GaCrO3 (space group R3c)
functional: r2SCAN meta-GGA
remark: doubtful: it includes the strain energy of another functional's geometry
energy of formation: -2.24 eV per atom